Q: What does DFT-r2SCAN give for ZrRh4Zn2Al intermetallic (space group P4/mmm)?
A: The interband part of Im ε(ω) at a photon energy of 3 eV is 17 and the interband part of Im ε(ω) at a photon energy of 5 eV is 9.3.